Calculated properties

Mn₄HgO₅ (I4/m, #87), spins ferromagnetic by PBEsol+SOC => near-Fermi-level density of states (DOS, window half-width ≈ 0.4 eV) 0.321 states/eV per atom, largest single-site spin moment (m_max) 4.324 μB, maximum absolute m_orb over all atomic sites 0.004 μB
Cu₂CdGeS₄ (copper cadmium germanium sulfide) (Ama2, #40) by DFT-r2SCAN => near-Fermi-level density of states (DOS, window half-width ≈ 0.4 eV) 0.374 states/eV per atom